Calculated properties

Q: What does a mean-field microkinetic model on r2SCAN+rVV10//rev-vdW-DF2 (worse than guessing on published processes) give for Ni2Si thermal ALD (Ni(CH2CHCH2)2 → Si3H8) on Ni-terminated delta-Ni2Si(100) (b < a < c) (doses: 10 Pa for 2 s then 100 Pa for 10 s, with 5 s purges) (remark: this model missed its lab check; growth from the precursor alone may be false; the precursor already loosens a ligand as it lands; the model has no sink for the precursor's carbon, so any that stays limits growth; saturation is unsure, as dense layers rebuild the surface; unlimited, CVD-like growth from an endless supply of gas, off the film's composition, with solid C favoured; the amount may depend on the film's assumed reach)?
A: The net GPC (Ni, 300 °C) is 400 atoms/nm² and the net GPC (Si, 300 °C) is 800 atoms/nm².

Task: estimate the result of a mean-field microkinetic model on rev-vdW-DF2 (worse than guessing on published processes) for the thermal (non-plasma) ABC-type ALD of Ni on Ni(111) with A = NiCp2, B = O2, C = CH3OH (doses: 10 Pa for 2 s then 100 Pa for 10 s then 100 Pa for 10 s, with 5 s purges) (remark: this model missed its lab check; may miss an oxide, with no Hubbard U; the model has no sink for the precursor's carbon, so any that stays limits growth; saturation is unsure, as dense layers rebuild the surface; no growth of Ni, with solid C favoured; that may be false, as this functional puts deposition too far uphill; a gap in growth may be false, as a full layer can jam in the model).
Answer: net GPC (Ni, 100 °C) 0.00 atoms/nm² and net GPC (Ni, 200 °C) 0.00 atoms/nm²

Task: estimate the result of a mean-field microkinetic model on rev-vdW-DF2 (worse than guessing on published processes) for thermal ALD of NiSi on Ni/Si-terminated NiSi(010) (axes b < a < c) from Ni(Me-amd)2, then SiH2Cl2 (doses: 10 Pa for 2 s then 100 Pa for 10 s, with 5 s purges, Me-amd: N,N'-dimethylacetamidinate) (remark: this model missed its lab check; growth from the precursor alone may be false; the precursor already loosens a ligand as it lands; the model has no sink for the precursor's carbon, so any that stays limits growth; some by-products' volatility is assumed; saturation is unsure, as dense layers rebuild the surface; by-products leave only because the model's crowding weakens their binding; self-limited growth, off the film's composition, with solid C favoured).
Answer: net GPC (Ni, 100 °C) 3.0 atoms/nm² and net GPC (Si, 100 °C) 1.7 atoms/nm²

Task: estimate the result of a mean-field microkinetic model on r2SCAN+rVV10//rev-vdW-DF2 (worse than guessing on published processes) for thermal ALD of NiSi2 on Si-terminated NiSi2(111) from Ni(dmap)2, then SiH4, then H2 (doses: 10 Pa for 2 s then 100 Pa for 10 s then 100 Pa for 10 s, with 5 s purges, dmap: 1-dimethylamino-2-propoxide) (remark: this model missed its lab check; growth from the precursor alone may be false; the model has no sink for the precursor's carbon, so any that stays limits growth; saturation is unsure, as dense layers rebuild the surface; no growth of NiSi2, with solid SiO2 favoured; that may be false, as this functional puts deposition too far uphill).
Answer: net GPC (Ni, 200 °C) 0.00 atoms/nm² and net GPC (Si, 200 °C) 0.012 atoms/nm²